DFT results

intermetallic La2Au3AgAl4 (C222), In_Al center (site 2 of 3), 1 in 12 by r²SCAN -> unit-cell parameter a 6.319 Å, unit-cell parameter b 6.331 Å, cell parameter along the c axis 10.57 Å, ⟨d⟩ from the doped site to its 4 NNs 2.744 Å, relative variation of the volume per atom 1.300 %
Ir3PtNi4Si8 (Pm) by r²SCAN -> unit-cell parameter a 5.354 Å, unit-cell parameter b 3.387 Å, cell parameter along the c axis 11.68 Å
Ca2LaNbO6 (R3) by HSE -> unit-cell parameter a 5.759 Å, cell parameter along the c axis 14.99 Å
intermetallic Zr6CoIn2 (P-62m), Mg_In center, 25% Mg by r²SCAN -> unit-cell parameter a 8.146 Å, cell parameter along the c axis 3.365 Å, ⟨d⟩ from the doped site to its 11 NNs 3.132 Å, relative variation of the volume per atom -0.146 %
Ge3P4 (P-43m) by r²SCAN -> unit-cell parameter a 5.227 Å
PbSn4S5 (lead tin sulfide) (I4) by HSE -> unit-cell parameter a 9.262 Å, cell parameter along the c axis 5.906 Å, density 5.521 g/cm^3, average nearest-neighbor distance ⟨d_NN⟩ 2.735 Å, closest atom–atom distance 2.690 Å [measured: PbSn4S5 (montesite): density = 5.66 g/cm³ (natural, massive; species status uncertain)]
ZrOsAs (zirconium osmium arsenide) (P31m) by r²SCAN -> unit-cell parameter a 6.573 Å, cell parameter along the c axis 3.977 Å
chalcopyrite MgSiAs2, Cr_Si center, 1 in 16 by r²SCAN -> unit-cell parameter a 5.910 Å, cell parameter along the c axis 10.74 Å, ⟨d⟩ from the doped site to its 4 NNs 2.378 Å, relative variation of the volume per atom 0.227 %